First-principles data

[r2SCAN] AgPt₄ [R3̄m, #166], neutral Pt vacancy defect (next to 3 Ag and 9 Pt), 35 atoms/cell: mean outward shift of the defect site's first shell of neighbours = -0.051 Å, largest shift of a host atom = 0.088 Å
[r2SCAN] FeMn₇ [Fm3̄m, #225], Mn-site vanadium (next to 12 Mn), 1 out of 28 (remark: doubtful: the cells may be in different spin or electronic states, so their differences needn't come from the stated change): spin polarisation near the Fermi level = 10.35 %, net spin moment of the cell = 1.948 μB, largest spin moment on one atom = 2.499 μB
[r2SCAN] FrInO2 [I-42d], (110) surface, 6.7 Å film: electron affinity = 2.84 eV
[HSE06] Si2CGe [Fmm2], (100) surface, 3.5 Å film: theoretical smallest direct gap = 0.702 eV
[HSE06] Y₂Te₃ [Fddd, #70], (001) facet, 12.9-Å-thick slab: surface energy = 0.36 J/m2
[PET-MAD-S 1.6 (machine-learned potential)] SnCuY₃SeS₆ [P1, #1], dopants on nearby sites: interaction energy of the pair (negative for attraction) = -0.157 eV
[HSE06] Zn₅S₃Te₂ [Cm, #8]: lattice constant a = 7.001 Å, lattice constant b = 4.042 Å, lattice constant c = 16.71 Å
[PBEsol] Zr2CrZn [P4/mmm], Ni substituting for Cr, 1 in 8: substitution energy = -0.96 eV
[PBEsol] Ti4TaRu5 [P4/mmm], (110) surface, 4.3 Å film: surface energy = 2.57 J/m2
[optB88-vdW] Ga₂ZrHf [I4̄m2, #119] (remark: doubtful: it includes the strain energy of another functional's geometry): formation energy = -0.60 eV/atom
[r2SCAN+D3(BJ)-ATM] 1T-VSe₂: density of states within about 0.4 eV of the Fermi level = 0.580 states/eV per atom, spin polarisation near the Fermi level = 78.14 %, largest spin moment on one atom = 1.301 μB
[PET-OMAD-S (machine-learned potential)] GaAl₂InP₂Sb₂ [P1, #1]: formation energy = -0.24 eV/atom
[r2SCAN] Al₅TaTi₄ [P2/m, #10]: volume = 16.1 Å³/atom
[r2SCAN] cubic perovskite MnTlCl₃ [Pm3̄m, #221]: largest spin moment on one atom = 4.486 μB; vs measured: MnTlCl3 (phase not stated): ordered moment 4.7 μB (for Mn, 77 K)
[optB88-vdW] Ti₅Ge [C2/m, #12], Ti-site Sc (site 1 of 3), 1 out of 30: density of states within about 0.4 eV of the Fermi level = 1.269 states/eV per atom
[PBEsol] ScPtPdZn [I-4m2], (100) surface, 6.1 Å film: surface energy = 1.72 J/m2
[PBEsol] MgSiO₃ [Imm2, #44], neutral Mg on the Si site (site 1 of 2), 30-atom supercell, referenced to the pure elements: formation energy = 5.42 eV
[r2SCAN] Cu₃Pt₂ [P4₂/m, #84]: density of states within about 0.4 eV of the Fermi level = 0.589 states/eV per atom
[r2SCAN+rVV10] Sn₂Ge₄Te₇ [R3̄m, #166], Ge-site Si (site 2 of 2), 1 out of 16: substitution energy = 0.49 eV
[PBEsol] In₂LaKCl₆ [R3, #146], neutral Cl vacancy defect (site 2 of 2), 30-atom supercell, referenced to the pure elements: formation energy = 3.74 eV
[HISS] TiSn3S5Se3 [P1], neutral Sn vacancy (site 1 of 3), 24-atom cell (remark: doubtful: the average over energy may be far from the value at the Fermi level itself, and can even change the other way): density of states within about 0.4 eV of the Fermi level = 0.051 states/eV per atom
[PET-OMAD-S (machine-learned potential)] W3Mo2Ge2Si8 [C2/m]: shear modulus (Hill average) = 158.7 GPa, Young's modulus (Hill average) = 378.1 GPa, Poisson's ratio (Hill average) = 0.192, longitudinal speed of sound in a polycrystal = 6.785 km/s, transverse speed of sound in a polycrystal = 4.191 km/s, elastic Debye temperature = 575.9 K
[PBEsol] Ba₂GeTe₅ [Cm, #8], neutral Te vacancy defect (site 2 of 4), 32-atom supercell, referenced to the pure elements: formation energy = 0.30 eV
[HSE06+D3(BJ)] VHf₃S₈ [P2/m, #10], Hf-site Nb (site 1 of 3), 1 out of 6: substitution energy = 2.32 eV
[TM] double perovskite OsLiBa₂O₆, neutral Li vacancy defect, 40-atom supercell, referenced to the pure elements (remark: doubtful: it includes the strain energy of another functional's geometry): formation energy = 3.70 eV
[PBEsol] Co₅Ta₄ [I4/mmm, #139]: density of states within about 0.2 eV of the Fermi level = 0.980 states/eV per atom, elastic constant C11 = 270.9 GPa, elastic constant C12 = 280.2 GPa, elastic constant C13 = 209.6 GPa, elastic constant C33 = 307.7 GPa, elastic constant C44 = 134.7 GPa
[HSE06] GaFe₂CrC [P4/mmm, #123]: density of states within about 0.4 eV of the Fermi level = 0.351 states/eV per atom, spin polarisation near the Fermi level = -18.79 %, largest spin moment on one atom = 2.548 μB
[LDA] Mo₃Ta₅ [P4/mmm, #123], neutral Mo on the Ta site (site 3 of 3), molybdenum-rich, 32 atoms/cell (remark: doubtful: it includes the strain energy of another functional's geometry): formation energy = -0.17 eV
[r2SCAN] Pd₃RhCa₄ [P4/mmm, #123], neutral Pd vacancy defect (site 2 of 3), 32 atoms/cell: density of states within about 0.4 eV of the Fermi level = 0.372 states/eV per atom
[PBEsol] TiTa₄C₅ [R3̄m, #166], Ta-site vanadium (site 2 of 2), 1 out of 16: substitution energy = 0.49 eV
[HSE06] InPt₆Cr [P4/mmm, #123], In-site Sn, 1 out of 4: density of states within about 0.4 eV of the Fermi level = 0.562 states/eV per atom, spin polarisation near the Fermi level = 40.01 %, net spin moment of the cell = 7.994 μB, largest spin moment on one atom = 3.206 μB
[PBEsol] Cr2CoB2 [P4/mbm], (101) surface, 9.1 Å film (remark: doubtful): density of states within about 0.2 eV of the Fermi level = 0.961 states/eV per atom, spin polarisation near the Fermi level = -17.32 %, largest spin moment on one atom = 1.956 μB